We ran rev-vdW-DF2 on the reaction Ir(C2H4)* → Ir* + C2H4* on Ir(111) precovered with 3.9 CO per nm² (1.03 nm² cell) (remark: DFT didn't follow the whole path) and found that its r(Ir···C) of the scissile bond in the transition structure is 2.61 Å, its magnitude of the imaginary vibrational wavenumber at the saddle point, slab kept rigid is 54 1/cm, its transition-state net Bader charge of the adsorbate is -0.03 e and its zero-point energy correction to the forward activation energy is -0.03 eV.
When decomposition of adsorbed Ir(CH2CHCH2)2(CH2CHCH) to adsorbed Ir(CH2CHCH2)2 and adsorbed CH2CHCH on Al/Ir-terminated IrAl(110) is calculated with rev-vdW-DF2, the r(Ir···C) of the scissile bond in the transition structure is 2.82 Å, the magnitude of the imaginary vibrational wavenumber at the saddle point, slab kept rigid is 79 1/cm, the transition-state net Bader charge of the adsorbate is -1.50 e and the zero-point energy correction to the forward activation energy is -0.05 eV.